Q: What does GGA-PBE give for the (010) surface of LiBC5 (Amm2) (3.8 Å film)?
A: The WF is 5.68 eV.

Q: What does GGA-PBEsol give for a slab model of the (11-20) surface of HfB2 (thickness: approx. 8 Å)?
A: The WF is 4.32 eV.

Q: What does GGA-PBEsol give for a (001) film of Sr2CuO4 (about 12 Å thick (on the ordered crystal's own axes), with Ca for the outermost Sr)?
A: The WF is 4.52 eV.

Q: What does LDA give for a (110) film of RhAl (about 8 Å thick, with Zr for the outermost Al)?
A: The WF is 3.83 eV.